First-principles data

[r2SCAN with spin-orbit coupling, ΔSCF] rock-salt CaS (Fm-3m), ion: Sb3+: Stokes shift energy of trivalent antimony = 0.88 eV